Simulation summary

dried amorphous SiO2 surface with strained, exposed Si and a free OH density of 1.4 nm⁻², C atom (bonded to 3 H and C) of intact adsorbed SiMe3(OEt), coverage = 0.69/nm2
functional: r²SCAN ΔSCF on r²SCAN+rVV10 geometries
remark: its lab check passed, but had no case like this; one small patch, and a learned potential made the glass; the surface is metastable, as it has a lower form
EB(C 1s) (adsorbate-free surface E_vac = 0, calibrated to one experimental line): 291.05 eV